Calculated properties

Calculations on a Zn atom (bonded to 4 O; 3.82 Å from the defect) at an O vacancy (charge 0; the missing O was bonded to 3 In; nearest metals In at 1.8 Å, In at 1.9 Å, In at 2.3 Å, Zn at 3.1 Å and Zn at 3.2 Å) in a-In-Zn-O (cation ratio In:Zn = 1:5) with r2SCAN meta-GGA (remark: such values missed their lab check; a learned potential made the glass) yield a C_Q (e²qQ/h) of ⁶⁷Zn of 23.8 MHz and a quadrupolar asymmetry of 0.86.

Calculations on hexagonal Ni6Si2B (P-62m) with r2SCAN meta-GGA yield a cell length a of 6.071 Å and a c lattice constant of 2.818 Å. Measurements on it find a = 6.105, c = 2.895 Å (Fe2P type).

With r2SCAN meta-GGA, we obtain for a B substitutional on Ga adjacent to H in an interstitial position (B_Ga–H_i) in zinc blende GaAs (F-43m) (charge 0, C3v symmetry, local vibrational mode: the 2nd highest of 4, a bend or wag of H across its bond to B, 2-fold degenerate) a harmonic wavenumber of 785 1/cm, an ω_harm (64-site cell, 1 k-point) of 772 1/cm and a mode wavenumber in the harmonic approximation (defect B as B-10 rather than B-11) of 788 1/cm.

With r2SCAN meta-GGA, we obtain for an extra Al atom in borosilicate glass with four B to 15 Si (charge 0, mean over cells' lowest sites) (remark: not checked against measurements; the glass is a bond-switching model) a solution energy with bulk aluminum as the reference state of 2.04 eV and a solution energy relative to a free aluminum atom of -1.55 eV.